Computed values

With rev-vdW-DF2, we obtain for pyrite-type SiP$_2$ (remark: not checked against measurements) a harmonic free energy of formation at 200 °C (from solid Si and black phosphorus) of -0.137 eV/atom, a harmonic free energy of formation at 300 °C (from solid Si and black phosphorus) of -0.135 eV/atom and a harmonic free energy of formation at 400 °C (from solid Si and black phosphorus) of -0.132 eV/atom.

With LAK on r2SCAN geometries, we obtain for an O atom (bonded to 1 In and 2 Ga; 3.07 Å from the defect) at interstitial H (charge +1; as a hydroxyl; nearest metals Ga at 2.4 Å, In at 2.7 Å, In at 2.7 Å, Ga at 3.0 Å and Zn at 3.3 Å) in amorphous 1:3:2 indium-gallium-zinc oxide (remark: such values missed their lab check; a learned potential made the glass) a quadrupole coupling C_Q of ¹⁷O of 5.19 MHz.